DFT results

GGA-PBEsol run on SiO2 [I41/amd], (1 0 0) slab, 5.3 Å film finished: surface energy σ = 1.39 J m-2 [lab value: SiO2 (phase not stated): mean surface energy 0.287 J/m² (surface free energy in vacuo)]
LDA run on Rb3Bi [P63/mmc], (0001) slab, 5.8 Å film (remark: doubtful: it includes the strain energy of another functional's geometry) finished: surface energy σ = 0.22 J m-2
GGA-PBEsol run on WMoSi4 [Cmmm], (010) surface, 7.8 Å film finished: surface energy σ = 2.65 J m-2
EAM (force field) run on AuAg3 [P63/mmc], (0001) surface, 4.8 Å film finished: surface energy σ = 0.93 J m-2
GGA-PBE run on Cd2SnO4 [Pbam], (010) surface, 14.9 Å film (remark: doubtful: it includes the strain energy of another functional's geometry) finished: surface energy σ = 1.05 J m-2
GGA-PBE run on Al2Cu [P-3m1], (10-10) slab, 12.3 Å film (remark: doubtful: it includes the strain energy of another functional's geometry) finished: surface energy σ = 1.13 J m-2
PET-MAD-S 1.6 (machine-learned potential) run on Ba2HF3 [R3m], (11-20) slab, 6.6 Å film finished: surface energy σ = 0.52 J m-2
LDA run on ilmenite NaSbO3 [R-3], (11-20) slab, 5.3 Å film (remark: doubtful: it includes the strain energy of another functional's geometry) finished: surface energy σ = 1.17 J m-2
GGA-PBEsol run on InGa3C3 [P-6m2], (11-20) slab, 8.6 Å film finished: surface energy σ = 1.49 J m-2
GGA-PBE run on ScNbSi2 [Pmn21], (010) surface, 13.9 Å film finished: surface energy σ = 1.79 J m-2
MACE-MPA-0 (machine-learned potential) run on Ru2Ir [Immm], (100) surface, 8.1 Å film finished: surface energy σ = 2.94 J m-2
GGA-PBEsol run on fcc Co, (1 1 1) slab, 12.2 Å film (remark: doubtful: it includes the strain energy of another functional's geometry) finished: surface energy σ = 2.40 J m-2 [lab value: Co (Fm-3m): mean surface energy 1.95 J/m² (solid at melting point)]
GGA-PBEsol run on rutile VO2, (1 0 0) slab, 6.9 Å film (remark: doubtful) finished: surface energy σ = 0.76 J m-2
SevenNet-l3i5 (machine-learned potential) run on RbCd4As3 [R-3m], (11-20) slab, 8.9 Å film finished: surface energy σ = 0.32 J m-2
GGA-PBEsol run on ordered GaP0.5Sb0.5 [P3m1], (11-20) slab, 4.1 Å film finished: surface energy σ = 0.44 J m-2
MACE-MPA-0 (machine-learned potential) run on Fe2Ni [P-3m1], (0001) surface, 4.9 Å film finished: surface energy σ = 2.30 J m-2
PET-OMAD-S (machine-learned potential) run on TiTaSi2 [P-6m2], (010) surface, 7.3 Å film finished: surface energy σ = 1.97 J m-2
LDA run on Sn2GePb [P3m1], (11-20) slab, 4.6 Å film (remark: doubtful: it includes the strain energy of another functional's geometry) finished: surface energy σ = 0.53 J m-2
rVV10 run on Na3ClI2 [P-3m1], (11-20) slab, 8.8 Å film (remark: doubtful: it includes the strain energy of another functional's geometry) finished: surface energy σ = 0.31 J m-2
GGA-PBEsol run on NbP [I41md], (110) surface, 7.0 Å film finished: surface energy σ = 2.51 J m-2
GGA-PBE run on ordered Cd0.5Hg0.5S0.5Se0.5 [R3m], (11-20) slab, 8.4 Å film (remark: doubtful: it includes the strain energy of another functional's geometry) finished: surface energy σ = 0.19 J m-2
GGA-PBEsol run on CuAl7 [Pmmm], (1 1 0) slab, 6.8 Å film finished: surface energy σ = 0.92 J m-2
r²SCAN run on MnCoAl2 [P4/mmm], (1 1 0) slab, 7.9 Å film (remark: doubtful: it includes the strain energy of another functional's geometry) finished: surface energy σ = 2.02 J m-2
PW91 run on Li2SbNbO6 [Amm2], (010) surface, 6.6 Å film (remark: doubtful: it includes the strain energy of another functional's geometry) finished: surface energy σ = 0.08 J m-2
AM05 run on LuScP2 [P4/mmm], (1 1 0) slab, 5.4 Å film (remark: doubtful: it includes the strain energy of another functional's geometry) finished: surface energy σ = 0.89 J m-2
MACE-MPA-0 (machine-learned potential) run on hexagonal PtSn, (11-20) slab, 8.2 Å film finished: surface energy σ = 0.91 J m-2
PET-OMat-S (machine-learned potential) run on GaAl2P3 [P3m1], (11-20) slab, 5.8 Å film finished: surface energy σ = 0.89 J m-2
r²SCAN run on PtPdGe2 [Pmn21], (100) surface, 5.5 Å film finished: surface energy σ = 1.25 J m-2
GGA-PBEsol run on Ni2AsI [P-6m2], (11-20) slab, 5.6 Å film (remark: doubtful: it includes the strain energy of another functional's geometry) finished: surface energy σ = 0.46 J m-2
GGA-PBE run on ordered MnGa0.5Al0.5 [Pmmm], (1 1 0) slab, 10.9 Å film finished: surface energy σ = 1.51 J m-2
GGA-PBEsol run on InGaAlSb3 [P3m1], (11-20) slab, 6.6 Å film finished: surface energy σ = 0.54 J m-2
GGA-PBEsol run on LaBiOSe2 [P4/nmm], (1 0 0) slab, 8.2 Å film finished: surface energy σ = 0.54 J m-2